When CsNbS3 in #11 is calculated with r2SCAN+rVV10, the electron density of states mass is 1.4 m_e, the effective density of conduction states at 300 K is 4.3e+19 per cm³, the distance to the next conduction band is 0.98 eV, the hole mass is 1.0 m_e, the hole density of states mass is 2.0 m_e and the effective density of valence states at 300 K is 7.3e+19 per cm³.
When CsKWS4 in #11 is calculated with r2SCAN+rVV10, the electron density of states mass is 4.2 m_e, the effective density of conduction states at 300 K is 2.1e+20 per cm³, the distance to the next conduction band is 0.01 eV, the hole mass is 1.4 m_e, the hole density of states mass is 3.2 m_e and the effective density of valence states at 300 K is 1.4e+20 per cm³.
We ran r²SCAN on ScRhPdGa in #119 and found that its shear modulus is 61.6 GPa, its Young's modulus is 164 GPa, its Poisson ratio is 0.33, its density is 8.79 g/cm³, its hydrostatic bulk modulus is 161 GPa and its universal anisotropy index is 1.1.
We ran r2SCAN+rVV10 shifted to the HSE06 gap on BaGd2Se4 in #62 and found that its calculated onset above band gap is 0.65 eV, its onset of direct absorption at 10 per μm is 3.28 eV, its direct absorption at 589 nm is 0.00 per μm and its efficiency of an ideal solar cell 0.5 μm thick by direct absorption is 7.8 %.
We ran r²SCAN on Ca2CuAu3Ge4 in #115 and found that its permittivity at 633 nm (ε1) is -6.0 and its permittivity at 633 nm (ε2) is 9.4.
We ran r²SCAN on SrPdTl2 in #63 and found that its elastic constant (C44) is 17.9 GPa, its elastic constant (C55) is 38.0 GPa and its elastic constant (C66) is 15.2 GPa.
We ran r²SCAN on V2Pd9Sn in #123 and found that its electrons per atom (filled shells, V 3d) is 3.6, its band centre from the Fermi level (filled shells, V 3d) is -1.96 eV, its electrons per atom (filled shells, Pd 4d) is 9.3, its band centre from the Fermi level (filled shells, Pd 4d) is -3.06 eV, its electrons per atom (filled shells, Sn 5s) is 1.4 and its band centre from the Fermi level (filled shells, Sn 5s) is -7.79 eV.
When CeCu2In in #225 is calculated with r²SCAN, the mean Bader charge (Ce) is 1.31 e, the mean Bader charge (Cu) is -0.55 e and the mean Bader charge (In) is -0.21 e.
When Mg2PdIn5 in #63 is calculated with r²SCAN, the reflectance (450 nm) is 83 %, the reflectance (550 nm) is 83 %, the reflectance (633 nm) is 84 % and the reflectance (650 nm) is 84 %.
When CuTa2O6 (copper(II) tantalate) in #2 is calculated with r²SCAN, the bulk over shear modulus is 1.95, the longitudinal sound speed is 4.97 km/s, the transverse sound speed is 2.74 km/s, the mean sound speed is 3.05 km/s, the Debye temperature is 393 K and the minimum lattice thermal conductivity is 1.1 W/(m K).
When ZrPdPtAu in #119 is calculated with r²SCAN, the unscreened plasma energy of free electrons is 4.55 eV, the least unscreened plasma energy over polarisations is 4.37 eV, the lowest plasmon is 11.65 eV, the interband onset is 0.70 eV, the sunlight absorbed by an opaque piece is 49 % and the daylight through a 10 nm film is 19 %.
When the Mössbauer hyperfine parameters of 121Sb in NaSn2Sb2 in #166 is calculated with r2SCAN+rVV10, the isomer shift against InSb (Sb) is -0.45 mm/s, the quadrupole coupling (Sb) is 2.91 mm/s, the field gradient Vzz (Sb) is -6.65 ×10²¹ V/m² and the field gradient's asymmetry (Sb) is 0.00.
When SrCo4Ge6 in #121 is calculated with r²SCAN, the mean Bader basin volume (Sr) is 15.9 Å³, the mean Bader basin volume (Co) is 12.5 Å³ and the mean Bader basin volume (Ge) is 17.4 Å³.
When SrMg2Si2 in #11 is calculated with r²SCAN, the absorption of a small sphere in water (400 to 700 nm) is 8.3 μm²/μm³ and the absorption of a small sphere in water (700 to 1350 nm) is 4.6 μm²/μm³.
We ran r²SCAN on RbNaPbF6 in #149 and found that its electrons per atom (filled shells, F 2p) is 5.6 and its band centre from the valence band top (filled shells, F 2p) is -0.68 eV.
When Ba4PtO in Cmcm is calculated with r²SCAN, the elastic constant (C11) is 36.0 GPa, the elastic constant (C12) is 12.5 GPa, the elastic constant (C13) is 10.9 GPa, the elastic constant (C22) is 17.2 GPa, the elastic constant (C23) is 11.5 GPa and the elastic constant (C33) is 27.8 GPa.
When CeCm5N6 in C2/m is calculated with r²SCAN, the mean Bader charge (Ce) is 1.88 e, the mean Bader charge (Cm) is 1.72 e and the mean Bader charge (N) is -1.74 e.
We ran r²SCAN on Ru3GaGe2 in #123 and found that its calculated band gap is 0.0 eV.
When Ca2RhAg in #123 is calculated with r²SCAN, the colour CIELAB (L*) is 85, the colour CIELAB (a*) is 2, the colour CIELAB (b*) is 4 and the colour CIELAB (C*) is 4.
When CsBaUO4 in #107 is calculated with r2SCAN+U shifted to the HSE06 gap, the refractive index at 589 nm (across c) is 1.93 and the refractive index at 589 nm (along c) is 2.03.
We ran r²SCAN on CaCu2GaGe in #44 and found that its nearest neighbours (Cu–Ge) is 2.38 Å, its nearest neighbours (Cu–Ga) is 2.43 Å and its nearest neighbours (Ca–Ge) is 3.11 Å.
We ran r²SCAN on Ca2IrZn2 in Immm and found that its energy of formation is -0.4 eV per atom.
We ran r2SCAN+rVV10 on Na2Mg2(C2O4)3·2H2O in #14 and found that its electron mass (at 13° from [10−1]) is 6.2 m_e, its electron mass (at 4° from [101]) is 14 m_e and its electron mass (along b) is 30 m_e.
When TaVO5 in #62 is calculated with r²SCAN, the elastic constant (C11) is 197 GPa, the elastic constant (C12) is 85.6 GPa, the elastic constant (C13) is 94.9 GPa, the elastic constant (C22) is 202 GPa, the elastic constant (C23) is 96.7 GPa and the elastic constant (C33) is 164 GPa.